{"compound": "W₃Mo₃Al₂", "space_group": "R32", "system": "neutral molybdenum vacancy (V_Mo), calculated in a cell of 32 atoms", "method": "HSE06 hybrid DFT", "density of states within about 0.4 eV of the Fermi level [states/eV per atom]": 0.374}